DFT results

r²SCAN+rVV10 run on (101)-oriented α-cristobalite SiO2 with a single-silanol surface concentration of 4.9 × 10¹⁴ cm⁻², surface O atom (bonded to H and Si, and to Sn of the adsorbate; donating an H bond to O; 0.1 Å below the adsorbate-free surface's top heavy atom) beside the adsorbed product of the step Sn-O-H* + Hf(NMe2)4 → Sn-O-Hf(NMe2)3* + HNMe2 (earlier: SnCl4 binds at O-H and loses Cl as HCl, then H2O replaces the grafted group's Cl with OH, releasing HCl (three times)), areal coverage of 0.61 per square nanometer (remark: the product may have lower forms) finished: bond length O-H = 0.98 Å, bond length O-Si = 1.69 Å, bond length O-Sn (to the adsorbate) = 2.28 Å, hydrogen-bond length from H to its acceptor (donated to O) = 2.03 Å
r²SCAN+rVV10 run on hydroxylated α-Al2O3(0001), with 15.3 bridging OH per nm², O atom (in Cl2HHfO; bonded to H and Hf; accepting an H bond from O) of the adsorbed product of the step O-HfCl3* + H2O → O-HfCl2(OH)* + HCl (earlier: HfCl4 binds at O-H and loses Cl as HCl), coverage 0.73 per nm² (remark: the product may have lower forms) finished: bond length O-H = 0.96 Å, bond length O-Hf = 1.97 Å, hydrogen-bond length from H to its acceptor (accepted from O) = 2.00 Å, height above the adsorbate-free surface's top heavy atom = 2.4 Å